Calculations on P-3m1 MgBr2(0001) on Pnma YCuS2(001) with r2SCAN+rVV10 yield an interface separation energy of 0.196 J/m², a shortest interatomic distance across the interface of 2.66 angstrom and a dipole-induced potential shift at the interface of -0.528 eV.
With r2SCAN+rVV10 with HSE06 band edges, we obtain for cubic TaN(100) on a cubic KCl(100) substrate (remark: this method failed a lab check: a barrier's change between two metals on one substrate) an electron barrier height of 0.888 eV and a hole barrier height of 5.71 eV.